{"formula": "single Zr atom on freestanding pristine monolayer SnS2 in the 1T phase", "xc": "r2SCAN+rVV10", "remark": "not checked against measurements; assumes that the spin changes freely", "permeation barrier across the sheet, referenced to the lowest-energy site [eV]": 3.77}
{"formula": "single Bi atom on free-standing monolayer 1H-MoS2 with a single Mo vacancy", "xc": "r2SCAN+rVV10", "remark": "not checked against measurements; assumes that the spin changes freely; leaving the opening costs more", "permeation barrier across the sheet, referenced to the lowest-energy site [eV]": 1.86}
{"formula": "one Re atom on free-standing pristine monolayer 1H-MoTe2", "xc": "HSE06+rVV10 on r2SCAN+rVV10 geometries", "remark": "not checked against measurements", "permeation barrier across the sheet, referenced to the lowest-energy site [eV]": 4.21}
{"formula": "single Bi atom on free-standing monolayer 1H-MoTe2 with a single Mo vacancy", "xc": "r2SCAN+rVV10", "remark": "not checked against measurements; leaving the opening costs more", "permeation barrier across the sheet, referenced to the lowest-energy site [eV]": 2.19}
{"formula": "lone gallium atom on a free-standing one-layer 1T-PtS2 membrane with two S vacancies, one in each face and as near each other as possible", "xc": "r2SCAN+rVV10", "remark": "not checked against measurements; the empty opening is metastable; leaving the opening costs more", "permeation barrier across the sheet, referenced to the lowest-energy site [eV]": 1.28}
{"formula": "one Pd atom on free-standing monolayer 1T-TiS2 with two S vacancies, one in each face and as close as they can be", "xc": "HSE06+rVV10 on r2SCAN+rVV10 geometries", "remark": "not checked against measurements; the empty opening is metastable; assumes that the spin changes freely", "permeation barrier across the sheet, referenced to the lowest-energy site [eV]": 0.59}
{"formula": "one Ti atom on a free-standing 1H-MoTe2 sheet with an O impurity on one Te site of the upper surface", "xc": "r2SCAN+rVV10", "remark": "not checked against measurements; assumes that the spin changes freely", "permeation barrier across the sheet, referenced to the lowest-energy site [eV]": 3.83}
{"formula": "single Ta atom on free-standing monolayer 1H-MoTe2 with a single Mo vacancy", "xc": "HSE06+rVV10 on r2SCAN+rVV10 geometries", "remark": "not checked against measurements; leaving the opening costs more", "permeation barrier across the sheet, referenced to the lowest-energy site [eV]": 7.71}
{"formula": "one Ru atom on free-standing pristine monolayer 1H-WSe2, at 6% biaxial tension", "xc": "r2SCAN+rVV10", "remark": "not checked against measurements", "permeation barrier across the sheet, referenced to the lowest-energy site [eV]": 1.25}
{"formula": "single V atom on free-standing monolayer 1H-MoS2 with a single Mo vacancy", "xc": "HSE06+rVV10 on r2SCAN+rVV10 geometries", "remark": "not checked against measurements; leaving the opening costs more", "permeation barrier across the sheet, referenced to the lowest-energy site [eV]": 5.79}
{"formula": "one gallium atom on a free-standing graphene sheet with a double-vacancy defect", "xc": "RPBE on r2SCAN+rVV10 geometries", "remark": "not checked against measurements; leaving the opening costs more", "permeation barrier across the sheet, referenced to the lowest-energy site [eV]": 1.98}
{"formula": "one Rh atom on free-standing monolayer 1H-MoSe2 with one Mo vacancy", "xc": "rev-vdW-DF2 on r2SCAN+rVV10 geometries", "remark": "not checked against measurements; leaving the opening costs more", "permeation barrier across the sheet, referenced to the lowest-energy site [eV]": 4.01}
{"formula": "single Ir atom on unsupported pristine trigonal-prismatic (1H) monolayer WSe2 at 6% equibiaxial tensile strain", "xc": "rev-vdW-DF2 on r2SCAN+rVV10 geometries", "remark": "not checked against measurements", "permeation barrier across the sheet, referenced to the lowest-energy site [eV]": 1.49}
{"formula": "one Mo atom on free-standing monolayer 1H-MoTe2 with one Mo vacancy", "xc": "HSE06+rVV10 on r2SCAN+rVV10 geometries", "remark": "not checked against measurements; leaving the opening costs more", "permeation barrier across the sheet, referenced to the lowest-energy site [eV]": 6.97}
{"formula": "one Ru atom on free-standing pristine monolayer 1H-TaS2", "xc": "RPBE on rev-vdW-DF2 geometries", "remark": "not checked against measurements", "permeation barrier across the sheet, referenced to the lowest-energy site [eV]": 3.03}
{"formula": "lone strontium atom on a free-standing one-layer 1T-SnS2 membrane with two S vacancies, one in each face and as near each other as possible", "xc": "r2SCAN+rVV10", "remark": "not checked against measurements; may not be converged", "permeation barrier across the sheet, referenced to the lowest-energy site [eV]": 2.53}
{"formula": "one zinc atom on a free-standing graphene sheet with a double-vacancy defect", "xc": "r2SCAN+rVV10", "remark": "not checked against measurements", "permeation barrier across the sheet, referenced to the lowest-energy site [eV]": 3.33}
{"formula": "Zn adatom on free-standing single-layer 1H-MoS2 with a 21.8° tilt boundary of 5- and 7-fold rings containing S-S bonds", "xc": "rev-vdW-DF2 on r2SCAN+rVV10 geometries", "remark": "not checked against measurements; the saddle is unconfirmed", "permeation barrier across the sheet, referenced to the lowest-energy site [eV]": 0.83}
{"formula": "1T-SnS2 monolayer, free-standing, with one top-side S point vacancy and one Cr atom", "xc": "rev-vdW-DF2 on r2SCAN+rVV10 geometries", "remark": "not checked against measurements; a lower state that displaces an atom of the sheet isn't counted", "permeation barrier across the sheet, referenced to the lowest-energy site [eV]": 1.92}
{"formula": "1T-SnS2 monolayer, free-standing, with one top-side S point vacancy and one Hf atom", "xc": "HSE06+rVV10 on r2SCAN+rVV10 geometries", "remark": "not checked against measurements; may not be converged; the highest hop lies on one face, not in the crossing; a lower state that displaces an atom of the sheet isn't counted", "permeation barrier across the sheet, referenced to the lowest-energy site [eV]": 3.43}
{"formula": "one Ta atom on a free-standing GaS monolayer missing one S atom from its upper face", "xc": "HSE06+rVV10 on r2SCAN+rVV10 geometries", "remark": "not checked against measurements; the top is a crossing of two electronic states; assumes that the spin changes freely", "permeation barrier across the sheet, referenced to the lowest-energy site [eV]": 4.19}
{"formula": "one Ru atom on free-standing pristine monolayer 1H-MoTe2", "xc": "rev-vdW-DF2 on r2SCAN+rVV10 geometries", "remark": "not checked against measurements", "permeation barrier across the sheet, referenced to the lowest-energy site [eV]": 2.31}
{"formula": "one Mo atom on free-standing monolayer 1H-MoSe2 with one Mo vacancy", "xc": "HSE06+rVV10 on r2SCAN+rVV10 geometries", "remark": "not checked against measurements; leaving the opening costs more", "permeation barrier across the sheet, referenced to the lowest-energy site [eV]": 8.00}
{"formula": "one Zr atom on free-standing pristine monolayer 1H-MoSe2", "xc": "rev-vdW-DF2 on r2SCAN+rVV10 geometries", "remark": "not checked against measurements; assumes that the spin changes freely; a lower state that displaces an atom of the sheet isn't counted", "permeation barrier across the sheet, referenced to the lowest-energy site [eV]": 1.02}
{"formula": "Co single atom on pristine GaS monolayer, free-standing", "xc": "rev-vdW-DF2 on r2SCAN+rVV10 geometries", "remark": "not checked against measurements", "permeation barrier across the sheet, referenced to the lowest-energy site [eV]": 1.82}
{"formula": "one Al atom on a free-standing GaS monolayer missing one S atom from its upper face", "xc": "HSE06+rVV10 on r2SCAN+rVV10 geometries", "remark": "not checked against measurements; a lower state that displaces an atom of the sheet isn't counted", "permeation barrier across the sheet, referenced to the lowest-energy site [eV]": 2.20}
{"formula": "single Ir atom on unsupported pristine trigonal-prismatic (1H) monolayer MoS2 at 6% equibiaxial tensile strain", "xc": "RPBE on r2SCAN+rVV10 geometries", "remark": "not checked against measurements", "permeation barrier across the sheet, referenced to the lowest-energy site [eV]": 1.38}
{"formula": "one Mo atom on a free-standing 1H-MoS2 sheet with an O impurity on one S site of the upper surface", "xc": "rev-vdW-DF2 on r2SCAN+rVV10 geometries", "remark": "not checked against measurements; assumes that the spin changes freely", "permeation barrier across the sheet, referenced to the lowest-energy site [eV]": 3.35}
{"formula": "single Sb atom on free-standing monolayer 1H-MoSe2 with a single Mo vacancy", "xc": "HSE06+rVV10 on r2SCAN+rVV10 geometries", "remark": "not checked against measurements; the top is a crossing of two electronic states; assumes that the spin changes freely; leaving the opening costs more", "permeation barrier across the sheet, referenced to the lowest-energy site [eV]": 2.81}
{"formula": "Ru adatom on free-standing single-layer 1H-MoS2 with a 21.8° tilt boundary of 5- and 7-fold rings containing S-S bonds", "xc": "rev-vdW-DF2 on r2SCAN+rVV10 geometries", "remark": "not checked against measurements; assumes that the spin changes freely; leaving the opening costs more", "permeation barrier across the sheet, referenced to the lowest-energy site [eV]": 1.40}
{"formula": "one W atom on a free-standing 1H-WSe2 sheet with an O impurity on one Se site of the upper surface", "xc": "RPBE on r2SCAN+rVV10 geometries", "remark": "not checked against measurements; the top is a crossing of two electronic states; assumes that the spin changes freely; a lower state that displaces an atom of the sheet isn't counted", "permeation barrier across the sheet, referenced to the lowest-energy site [eV]": 2.21}
{"formula": "Sn (single atom) / free-standing 1L h-BN with tetravacancy (1 B + 3 adjacent atoms missing)", "xc": "r2SCAN+rVV10", "remark": "not checked against measurements; assumes that the spin changes freely", "permeation barrier across the sheet, referenced to the lowest-energy site [eV]": 1.67}